Calculated properties

[DFT-PBEsol] BaSr2RhO5 (Immm): net magnetic moment μ = 0.00 μB/atom
[BEEF-vdW] tetragonal Ir2NiO6 (P42/mnm, No. 136): net magnetic moment μ = 0.16 μB/atom
[BEEF-vdW] Ca2VO4, (010)-cut slab, about 14 Å thick (on the ordered crystal's own axes), with Pb for the outermost Ca: net magnetic moment μ = 0.14 μB/atom
[DFT-PBEsol] monoclinic MnAu8Cu2 (C2/m, No. 12): net magnetic moment μ = 0.37 μB/atom
[LDA (VWN)] hexagonal PrCd2 (P6/mmm, No. 191): net magnetic moment μ = 0.87 μB/atom
[vdW-DF2] tetragonal SrCuCl4 (I4/mcm, No. 140): net magnetic moment μ = 0.16 μB/atom
[hybrid DFT (HSE06)] orthorhombic WVO4 (Pmn21, No. 31), (1 0 0) face, 7.0 Å film: net magnetic moment μ = 0.37 μB/atom
[DFT (r2SCAN)] TlCrO2Cl2 (Pmm2), sheet, 1 layer: net magnetic moment μ = 0.50 μB/atom
[r2SCAN+rVV10] CoPtCu (P4mm), (110) surface, 5.7 Å film: net magnetic moment μ = 0.76 μB/atom
[PBEsol+SOC] Fe7Co2 (P-3m1), (10-10) surface, 3.4 Å film: net magnetic moment μ = 2.50 μB/atom
[PBEsol+SOC] LiNbO3-type LiUO3, (11-20) face, 8.1 Å film (remark: doubtful: differences from other cells or methods may come from unequal k-meshes, smearings or other settings): net magnetic moment μ = 0.14 μB/atom
[DFT (r2SCAN)] tetragonal FeCoPtNi (I-4m2, No. 119), (1 0 0) face, 3.7 Å film: net magnetic moment μ = 1.66 μB/atom
[r2SCAN+rVV10] CrWN2 (R3m), (11-20) surface, 8.5 Å film (remark: not the ground state): net magnetic moment μ = 0.83 μB/atom
[BEEF-vdW] Fe2PtNi (I4/mmm), (100) surface, 3.6 Å film: net magnetic moment μ = 1.81 μB/atom
[hybrid DFT (HSE06)] tetragonal FePt2 (I4/mmm, No. 139), (1 1 0) face, 9.6 Å film: net magnetic moment μ = 1.38 μB/atom
[DFT (r2SCAN)] monoclinic Ca2Fe2Ge2N (C2/m, No. 12), (0 1 0) face, 5.9 Å film: net magnetic moment μ = 0.68 μB/atom
[DFT-PBEsol] rhombohedral Ru5Co (R32, No. 155), (10-10) face, 5.3 Å film (remark: doubtful): net magnetic moment μ = 0.06 μB/atom
[DFT (r2SCAN)] GdCu2In, (110) film, about 9 Å thick, with Lu for the outermost Gd: net magnetic moment μ = 0.93 μB/atom
[DFT-PBEsol] hexagonal Ta2Fe3Ga (P63/mmc, No. 194), (10-10) face, 12.5 Å film: net magnetic moment μ = 0.72 μB/atom
[DFT-PBEsol] tetragonal CrIr2Rh (I4/mmm, No. 139), (1 0 0) face, 3.8 Å film (remark: doubtful): net magnetic moment μ = 0.04 μB/atom
[hybrid DFT (HSE06)] IrCo2Ni (P-6m2): net magnetic moment μ = 1.43 μB/atom
[HSE03] inverse trirutile Cr2TeO6, (0 0 1) face, 18.3 Å film (remark: doubtful: the cell's symmetry or starting geometry may have kept it from a lower structure): net magnetic moment μ = 0.56 μB/atom
[DFT-PBEsol] Ni4Ag3 (I4/mmm): net magnetic moment μ = 0.31 μB/atom
[DFT (r2SCAN)] hexagonal NiCo2Ge2 (P-6m2, No. 187), (11-20) face, 7.7 Å film (remark: not the ground state): net magnetic moment μ = 0.63 μB/atom